Computed values

When VTiHf₂O₈ in Imm2 is calculated with SOGGA (remark: doubtful), the DOS near E_F (about ±0.4 eV) is 0.295 states/eV per atom.

We ran DFT (PBEsol) on PbHgTe2 in C2/m and found that its DOS near E_F (about ±0.4 eV) is 0.338 states/eV per atom.

When Ti3VAl2N2 in P-3m1 (P-3m1 order with 17% unlike pairs) is calculated with DFT (r2SCAN), the DOS near E_F (about ±0.4 eV) is 0.482 states/eV per atom and the total-energy difference E − E(ordered P3m1) is 0.308 meV/atom.

We ran DFT (PBEsol) on Ag9Al5Cd in R3 and found that its DOS near E_F (about ±0.4 eV) is 0.307 states/eV per atom.